Computed values

Formula	Functional	Remark	Activation barrier relative to the adsorbed reactant [eV]
CH₂CHCHCH* dissociation to CH₂CHCHC* + H* at the (101̄1) surface of ruthenium	rev-vdW-DF2	this method missed its lab check	0.22